Calculated properties

[r2SCAN+U] RbTlUBr6 (space group P-31c): magnetization = 0.061 T
[r2SCAN+rVV10] Zr6RuBr15 (space group Im-3m): magnetization = 0.018 T, spin polarization of the density of states at the Fermi level = -90 %
[r2SCAN meta-GGA] CrNa₃Se₆V₂ (space group C2/m): magnetization = 0.33 T
[r2SCAN meta-GGA] La₂OSi₂Y₂ (space group I4/mmm): magnetization = 0.10 T, spin polarization of the density of states at the Fermi level = 42 %
[r2SCAN meta-GGA] Lu₂O₇Rh₂ (space group Fd-3m): magnetization = 0.19 T, spin polarization of the density of states at the Fermi level = -100 %
[r2SCAN+U+rVV10] I₁₂V₂W (space group C2/m): magnetization = 0.088 T, spin polarization of the density of states at the Fermi level = 96 %
[r2SCAN meta-GGA] BiCl₄Gd₃O₄ (space group Amm2): magnetization = 0.38 T
[r2SCAN meta-GGA] Eu₆H₂₆Mg₇ (space group C2/m): magnetization = 1.11 T
[r2SCAN meta-GGA] HfPt₆V (space group P4/mmm): magnetization = 0.15 T, spin polarization of the density of states at the Fermi level = 41 %
[r2SCAN meta-GGA] Nb6PtGa (space group Pm-3): magnetization = 0.085 T, spin polarization of the density of states at the Fermi level = 18 %
[r2SCAN meta-GGA] Gd3NiGa5 (space group P-62m): magnetization = 0.47 T, spin polarization of the density of states at the Fermi level = 5 %
[r2SCAN meta-GGA] Hf₂MnZn (space group P4/mmm): magnetization = 0.30 T, spin polarization of the density of states at the Fermi level = -38 %